## In2Ni3Cu (space group No. 187), -0.5% biaxial strain parallel to (0001)
DFT-PBEsol results
remark: doubtful
mean in-plane stress, positive in tension: -1.387 GPa

## ZnCNi3 (space group Pm-3m), +2% biaxial strain in the (001) plane
DFT-PBE results
remark: doubtful
mean in-plane stress, positive in tension: 6.901 GPa

## Co2SiO4 (space group Fd-3m), -3% biaxial strain in the (001) plane
DFT-PBE results
remark: doubtful
mean in-plane stress, positive in tension: -11.41 GPa

## B2 iron monoaluminide, -1% biaxial strain parallel to (110)
DFT-PBEsol results
remark: doubtful
mean in-plane stress, positive in tension: -4.474 GPa